compound; system; theory; remark; result
a-SiO2 with 4.1 F/nm²; reaction F* + aniline → NHPh* + HF, supercell area of 1.45 nm²; rev-vdW-DF2//r2SCAN+rVV10; "r2SCAN+rVV10 missed its lab check on barriers; one patch of a glass that a learned potential made; the slab has a lower form"; "activation barrier (from the adsorbed state) 1.35 eV; transition-state energy (relative to the separated reactants) 0.76 eV"
clean Si(001)-2×1, strained by −3.0% in its plane; "reaction SiH2Cl2(g) → SiH2Cl* + Cl* (dissociative adsorption; the two halves go to the two atoms of one dimer) at whichever two nearby dimer atoms give the lowest path (bare Si and bare Si), 2.22 nm² cell"; HSE06-D3(BJ)//r2SCAN+rVV10; r2SCAN+rVV10 missed its lab check on barriers; "activation barrier (from the adsorbed state) 0.12 eV; transition-state energy (relative to the separated reactants) -0.49 eV; reverse barrier 1.99 eV; overall barrier (largest rise from any state to a later one) 0.12 eV"